| Crystal | System | Theory | EA_ad [eV] |
|---|---|---|---|
| gaseous TeCl3 | name: tellurium trichloride | B2GP-PLYP-D3(BJ)//ωB97X-D3(BJ) | 3.75 |